Simulation summary

substitutional S on the O site near the interface of amorphous HfO2 on monolayer WS2, within a-HfO2, 3.0 Å beyond interface 1, first shell of 3 Hf | TASK (remark: one site in one model; a metastable level in HSE06; includes a wider rearrangement of the stack; not converged with the cell's size; the same calculation in HSE06 missed its lab check) | +4/+3 transition energy above the valence-band top of single-layer WS2: 1.67 eV
a shorted capacitor of polar (Pca21) Hf0.5Zr0.5O2 (111) between Ru(0001) electrodes, 6 cation planes thick, ordered alloy, hcp Ru strained to fit the film, abrupt single-domain model, polarization counted from cubic fluorite, with Al in place of the metal of the electrode's first plane at its top interface, polarized toward the top interface, planes counted from the interface that the polarization points away from | r²SCAN+rVV10 (remark: not checked against measurements) | out-of-plane component of the cation–anion relative polar displacement for cation layer 1: 0.13 Å | out-of-plane component of the cation–anion relative polar displacement for cation layer 2: 0.16 Å | out-of-plane component of the cation–anion relative polar displacement for cation layer 3: 0.16 Å | out-of-plane component of the cation–anion relative polar displacement for cation layer 4: 0.16 Å | out-of-plane component of the cation–anion relative polar displacement for cation layer 5: 0.15 Å | out-of-plane component of the cation–anion relative polar displacement for cation layer 6: 0.15 Å
amorphous oxide with a metal composition of In:Ga:Zn = 1:3:2, O atom (bonded to 2 Ga and 1 Zn; 3.50 Å from the defect) at interstitial H (charge +1; as a hydroxyl; nearest metals Ga at 2.4 Å, Zn at 2.6 Å, In at 3.0 Å, Ga at 3.1 Å and Zn at 3.3 Å) | HSE06 on r²SCAN geometries (remark: such values missed their lab check; a learned potential made the glass) | C_Q(¹⁷O): 5.46 MHz
adlayer of HfCp on Si-terminated HfSi(210) (axes b < c < a), lateral cell area: 2.14 nm² | rev-vdW-DF2 (remark: not checked against measurements) | adlayer formation energy per adsorbate at 0.5/nm², with bulk Hf, gaseous CH4 and gaseous H2 as reference states: 4.37 eV | adlayer formation energy per adsorbate at 3.3/nm², with bulk Hf, gaseous CH4 and gaseous H2 as reference states: 4.23 eV | adlayer formation energy per adsorbate at 3.7/nm², with bulk Hf, gaseous CH4 and gaseous H2 as reference states: 4.21 eV | adlayer formation energy per adsorbate at 4.2/nm², with bulk Hf, gaseous CH4 and gaseous H2 as reference states: 4.43 eV | adlayer formation energy per adsorbate at 4.7/nm², with bulk Hf, gaseous CH4 and gaseous H2 as reference states: 4.61 eV
neutral In–O bond hydrolysis in InF2(H2O)–OIn(OH)2(H2O) (In2O3 cluster model) in water, extra explicit H2O: 3, medium: pure water, reaction: hydrolysis | ωB97M-V/SMD//B3LYP-D4 (remark: this method missed its lab check; includes the metal's uptake of water; the metal may hold too few waters; forms with a further bridge, which can be much lower, were left out) | electronic energy ΔE of the prereaction complex referenced to the free reactants: -138.3 kJ mol⁻¹ | electronic activation energy ΔE‡ for breaking the In–O bond, referenced to infinitely separated reactants: -96.7 kJ mol⁻¹ | relative electronic energy of the product complex (separated reactants set to zero): -97.9 kJ mol⁻¹
tetragonal Al3Nb in I4/mmm, #139, sodium on the niobium site (Na(Nb)) | PBEsol on r²SCAN geometries (remark: not checked against measurements) | defect formation energy of dissolved Na, chemical potentials fixed by bulk Na and bulk Nb: 3.10 eV
H2 adsorbed on the Si-terminated Mo3Si(110) surface precovered with 8.9 Si atoms/nm², lateral cell area: 1.35 nm² | rev-vdW-DF2 (remark: this method missed its lab check on clean surfaces) | ΔE_ads (negative for stable adsorption): -0.07 eV
Si–N bond cleavage in Si(NH2)(OH)2-N(SiH3)2 (a silicon nitride cluster model) by HF2⁻ with NH4⁺ in aqueous solution, 3 additional explicit water molecules, 1 M preassociated etchant, associative pathway | ωB97M-V/C-PCM//B3LYP-D4 (remark: this method missed its lab check) | Gibbs energy ΔG at 25 °C of the third intermediate (an adduct) referenced to infinitely separated reactants: -13.1 kJ mol⁻¹ | free energy of the Si–N bond-breaking transition state TS4 relative to the isolated reactants at 25 °C: 5.3 kJ mol⁻¹ | ΔG of the product complex vs. separated reactants (25 °C): -43.6 kJ mol⁻¹
an As vacancy near the interface of pseudomorphic In0.5Ga0.5As on InP(001), 3.7 Å into the In0.5Ga0.5As from interface 1, at a site bonded to 2 Ga + 2 In, Fermi level at the VBM of In0.5Ga0.5As, against grey As | HISS (remark: one site in one model; the defect moves or rebonds away from this site; not converged with the cell's size; not checked against measurements) | formation energy of the defect with charge q = -3: 6.86 eV
N2H4 on MeCp-covered Ir(211) (MeCp coverage 1.6 nm⁻²), lateral cell area: 1.82 nm² | r²SCAN+rVV10//rev-vdW-DF2 (remark: the same calculation in rev-vdW-DF2 missed its lab check on clean surfaces; the clean surface's cell may differ in width) | adsorption energy penalty vs. the clean surface (positive = weaker binding): 0.45 eV
pristine GaN (10-10) facet, surface Ga atom (bonded to 3 N, and to F of the adsorbate; 0.1 Å below the adsorbate-free surface's top heavy atom) beside intact adsorbed XeF2, adsorbate coverage of 1.01 per nm² | PBEsol ΔSCF on r²SCAN+rVV10 geometries (remark: its lab check passed, but had no case like this; at best metastable, as a reacted form is lower) | Ga 2p3/2 core-level shift with respect to the substrate line: 0.28 eV
As dangling bond (backed by two Ga and one As) with Se in place of the As near the interface of Al2O3 on As-terminated GaAs(001), in the GaAs layer, 1.2 Å from its lower arsenic-terminated (001) boundary with Al2O3 (interface 2) | hybrid DFT (HSE06) (remark: one site in one model; not checked against measurements) | passivation reaction energy (negative if exothermic) exchanging atoms with trigonal Se and grey As (Fermi level at mid-gap of GaAs): -0.32 eV
SiC in F-43m, N on C's site at the perfect screw dislocation, Burgers vector 1/2⟨110⟩, line along ⟨110⟩, core structure: glide set, reconstructed with a double period, one defect per 12.3 Å of line | HSE06 on r²SCAN geometries (remark: the same calculation in r2SCAN missed its lab check in Si; for the charge and state that HSE06 prefers) | defect–dislocation interaction energy, attraction counted as positive, Fermi energy 0.49 eV above the valence band edge: 0.35 eV | defect–dislocation interaction energy, attraction counted as positive, Fermi energy 2.23 eV above the valence band edge: 1.29 eV
Ge-I, substitutional aluminum impurity next to an oxygen interstitial (Al(Ge)–O(i)), at the measured lattice, charge -1, Cs symmetry, local vibrational mode: the 2nd highest of 4 | DFT (r2SCAN) | wave number within the harmonic approximation: 536 1/cm | harmonic mode frequency ω (64-site supercell, Brillouin zone sampled at one point): 531 1/cm | harmonic vibrational frequency with ¹⁸O substituted for ¹⁶O at the defect O atom: 525 1/cm
Si vacancy with added 4 H near the interface of HfO2 on Si(001), top interface HfO2/Si(001), no. 1, 3.1 Å on the Si side | hybrid DFT (HSE06) (remark: one site in one model; its depth differs with its charge) | total spin magnetisation in charge state +2: 0.00 μB
amorphous oxide with a metal composition of In:Ga:Zn = 2:1:2, Zn atom (bonded to 4 O; 2.61 Å from the defect) at an O vacancy holding one H (charge +1; as H on metal; the missing O was bonded to 2 In and 1 Zn; nearest metals In at 2.1 Å, Zn at 2.5 Å, Zn at 2.6 Å, In at 2.7 Å and Zn at 3.2 Å) | DFT (r2SCAN) (remark: not checked against measurements; a learned potential made the glass; without the cell's charged background, about 0.2 eV higher per unit of positive charge; with the core hole its sign may differ) | initial-state Zn 1s binding energy relative to the average for zinc in the defect-free film: 0.27 eV | Zn 1s binding energy shift in the initial-state approximation, relative to the same atom without the defect: 0.01 eV